With HSE12s, we obtain for a (101̄0)-oriented hexagonal PdNbSi surface (space group P6̄2m) (d_slab = 9.2 Å) a workfunction of 4.23 eV.
Calculations on P_{S} in tetragonal GaCu₂AgS₄ (space group I4̄2m) (1-in-16 replacement) with HSE yield an energy of substitution of 1.16 eV.